Sc2AlInO6 [P21/c] was studied in N12 (remark: doubtful: the cell and its end members may not have kept one structure), where its energy of mixing from ScAlO3 and ScInO3 in the Pnma structure equals 22.71 meV/atom.